{"formula": "Fe3Co", "sg": "P4/mmm", "case": "dilute Mo solute", "xc": "r²SCAN", "dissolution energy of molybdenum [eV]": 0.93, "heat of solution of molybdenum at its solubility limit [eV]": 0.93, "Mo solute misfit volume ΔV [Å³]": 5.1}
{"formula": "rhombohedral HfTiC2", "sg": "R-3m", "case": "isolated Mo solute atom", "xc": "r²SCAN", "dissolution energy of molybdenum [eV]": -0.54, "heat of solution of molybdenum at its solubility limit [eV]": 0.11, "Mo solute misfit volume ΔV [Å³]": -0.8}
{"formula": "tetragonal MnGe2", "sg": "I4/mcm", "case": "isolated Mo solute atom", "xc": "r²SCAN", "dissolution energy of molybdenum [eV]": -0.25, "heat of solution of molybdenum at its solubility limit [eV]": 0.18, "Mo solute misfit volume ΔV [Å³]": 7.2}
{"formula": "Hf3GaC2", "sg": "P63/mmc", "case": "dilute Mo solute", "xc": "r²SCAN", "dissolution energy of molybdenum [eV]": 0.24, "heat of solution of molybdenum at its solubility limit [eV]": 0.49, "Mo solute misfit volume ΔV [Å³]": -6.4}
{"formula": "tetragonal ZnZr8N4", "sg": "I4/m", "case": "isolated Mo solute atom", "xc": "r²SCAN", "dissolution energy of molybdenum [eV]": 0.32, "heat of solution of molybdenum at its solubility limit [eV]": 0.40, "Mo solute misfit volume ΔV [Å³]": -2.7}
{"formula": "MnP-type palladium monogermanide", "case": "isolated Mo solute atom", "xc": "r²SCAN", "dissolution energy of molybdenum [eV]": 0.33, "heat of solution of molybdenum at its solubility limit [eV]": 0.65, "Mo solute misfit volume ΔV [Å³]": 0.2}
{"formula": "Zr4N", "sg": "Cmce", "case": "dilute Mo solute", "xc": "r²SCAN", "dissolution energy of molybdenum [eV]": 1.27, "heat of solution of molybdenum at its solubility limit [eV]": 1.46, "Mo solute misfit volume ΔV [Å³]": -7.7}
{"formula": "tetragonal Zr8N5", "sg": "P-4m2", "case": "isolated Mo solute atom", "xc": "r²SCAN", "dissolution energy of molybdenum [eV]": 1.26, "heat of solution of molybdenum at its solubility limit [eV]": 1.34, "Mo solute misfit volume ΔV [Å³]": -5.5}
{"formula": "hexagonal Ta5Si3N", "sg": "P63/mcm", "case": "isolated Mo solute atom", "xc": "r²SCAN", "dissolution energy of molybdenum [eV]": -0.51, "heat of solution of molybdenum at its solubility limit [eV]": 0.02, "Mo solute misfit volume ΔV [Å³]": -2.3}
{"formula": "FeB-type HfB", "sg": "Pnma", "case": "dilute Mo solute", "xc": "r²SCAN", "dissolution energy of molybdenum [eV]": 0.22, "heat of solution of molybdenum at its solubility limit [eV]": 0.49, "Mo solute misfit volume ΔV [Å³]": -6.5}